DFT results

BaNi2Si2 (I4/mmm), (105) surface, no spin | r2SCAN | work function φ 2.87 eV
Gd3Ni7B2 (P63/mmc), (10-12) surface | r2SCAN | work function φ 3.49 eV
SrPdIn (Pnma), (210) facet | r2SCAN | work function φ 3.18 eV
orthorhombic platinum monogermanide, (101) facet | r2SCAN+rVV10 | work function φ 5.07 eV
Mn₄Fe₃Al (Immm), (010) facet | r2SCAN | work function φ 4.54 eV
Sn₆S₅ (C2/m), (101̄) facet | r2SCAN+rVV10 | work function φ 3.74 eV
Th₃Cd₂C (Cmmm), (010) facet | r2SCAN | work function φ 3.98 eV
La6FeTl2 (C2/m), (110) surface, no spin | r2SCAN+rVV10 | work function φ 2.93 eV
HfSb (Cmcm), (041) facet | r2SCAN | work function φ 4.29 eV
Cu₅Ag (P4/mmm), (103) facet | r2SCAN | work function φ 4.72 eV
Y₅AsS₄ (Immm), (103) facet | r2SCAN | work function φ 2.53 eV
Ba₂AlGe₂ (Ibam), (110) facet | r2SCAN | work function φ 2.22 eV
Fe₂Ni₇ (P3̄1m), (0001) facet | r2SCAN | work function φ 4.86 eV
Ta₂GaSb₃ (P4̄m2), (111) facet | r2SCAN | work function φ 4.37 eV
YAgSb₂ (P4/nmm), (103) facet | r2SCAN | work function φ 4.29 eV
Nd₂Rh₃Al₉ (Cmcm), (010) facet | PBEsol | work function φ 3.45 eV
Cs₆HgO₂ (P3̄1m), (101̄0) facet | r2SCAN+rVV10 | work function φ 1.82 eV
HoScOs (Pnma), (201) facet | r2SCAN | work function φ 3.19 eV
LaPt₂Si₂ (P4/nmm), (101) facet | r2SCAN | work function φ 2.97 eV
SrAu₂Sb₂ (P2₁/m), (110) facet | r2SCAN+rVV10 | work function φ 3.90 eV
Li₂PtIn (F4̄3m), (110) facet | r2SCAN+rVV10 | work function φ 3.96 eV
Ba₂Ag₃InSn₄ (P4̄m2), (110) facet | r2SCAN | work function φ 3.60 eV
Ti₂ReHg (Fm3̄m), (100) facet | r2SCAN+rVV10 | work function φ 4.03 eV
ScTi₂N₂ (C2/m), (010) facet | r2SCAN | work function φ 3.11 eV